formula  symmetry  case  functional  result  expt.
anatase-type zirconia  -  +1.5% uniaxial strain along [001]  GGA-PBEsol  lowest ω_opt(Γ) (< 0 if imaginary) 119.6 cm^-1; direction-averaged optical dielectric constant 4.471; long-wavelength refractive index n∞ averaged over polarisation directions 2.114; double refraction (ne − no) -0.048  unstrained ZrO2 (baddeleyite, P21/c): size of the birefringence = 0.07 (greatest minus least index); unstrained ZrO2 (phase not stated): electronic permittivity = 4.8 (from refractive index squared), refractive index = 2.1 (at 633 nm)
HgCd2S3  I-4m2, No. 119  +2% biaxial strain in the (001) plane, other dimensions held  GGA-PBEsol  lowest ω_opt(Γ) (< 0 if imaginary) 35.72 cm^-1  -
GaSe (gallium selenide)  -  freestanding sheet, +1.5% uniaxial strain along a shortest lattice vector  GGA-PBEsol  lowest ω_opt(Γ) (< 0 if imaginary) 53.14 cm^-1  -
ordered W0.5Mo0.5Se2  P-6m2, No. 187  -  rev-vdW-DF2  lowest ω_opt(Γ) (< 0 if imaginary) 19.55 cm^-1  -
Zr4Hf2CN5  P3m1, No. 156  -  SevenNet-0 (machine-learned potential)  lowest ω_opt(Γ) (< 0 if imaginary) 62.68 cm^-1  -
ordered EuS0.5Te0.5  P4/mmm, No. 123  -  r²SCAN  lowest ω_opt(Γ) (< 0 if imaginary) 46.76 cm^-1  -
Mg2YbSb2  P-3m1, No. 164  -1.5% biaxial strain in the (0001) plane  GGA-PBEsol  lowest ω_opt(Γ) (< 0 if imaginary) 82.26 cm^-1  -
RuRe  P3m1, No. 156  -  PET-OMat-S (machine-learned potential)  lowest ω_opt(Γ) (< 0 if imaginary) 45.21 cm^-1  -